{"formula": "PdZnF6", "sg": "R-3", "case": "O incorporated on the F sublattice", "xc": "r2SCAN with HSE06 band edges", "remark": "further charges may be stable", "number of unpaired spins in charge state +1": 2, "number of unpaired spins in charge state 0": 1}
{"formula": "GaCaN", "sg": "P4/nmm", "case": "dilute Cu impurity", "xc": "r²SCAN", "remark": "it replaces Ga; with a chemical potential of -0.5 eV for the replaced atom", "dissolution energy from the elemental solute [eV]": 0.81}